compound  symmetry  system  method  result
InAlPSb  R3m  (11-20) surface, 4.3 Å film  PBE+D3(BJ)  electron affinity (EA) 3.62 eV
gold sulfide (Au$_{2}$S)  Pn$\bar{3}$m, cubic  Au$_\text{S}^{0}$, Au-rich limit, 24-atom supercell  MACE-MPA-0 (machine-learned potential)  formation energy E$_{f}$ 3.40 eV